Computed values

BaCuAl2 [R-3m] by PBEsol (remark: doubtful) -> basal-plane Drude plasma energy ħω_p 5.238 eV, c-axis Drude plasma frequency 3.202 eV